Computed values

crystal, case, functional, shortest Si-Ru bond length between adsorbate and surface [angstrom]
SiH4 adsorption complex on clean Ru(0001), "coverage 0.99 per nm², reacted: split into SiH (on Ru) and 3 × H (on Ru), 3 Si-H bonds opened", RPBE, 2.38